Calculated properties

Within DFT-r2SCAN, a Ga atom (bonded to 5 O; 3.40 Å from the defect) at interstitial H (charge -1; as a hydroxyl; nearest metals Ga at 2.4 Å, Zn at 2.5 Å, Zn at 2.5 Å, Zn at 2.9 Å and Ga at 3.1 Å) in low-density a-InGaZnO4 model with ρ = 5.53 g·cm⁻³ (remark: not checked against measurements; a learned potential made the glass; it may ionize in a larger cell; metals trap two of the electrons, and in HSE06 such forms are almost never as stable as charge +1; includes a lasting rearrangement of the glass; without the cell's charged background, about 0.2 eV higher per unit of positive charge; with the core hole its sign may differ) is found to have an initial-state contribution to the Ga 1s binding energy shift from the average over Ga atoms in the defect-free film of -0.25 eV and an initial-state Ga 1s core-level shift (CLS) from the same atom's binding energy in the pristine structure of -0.03 eV.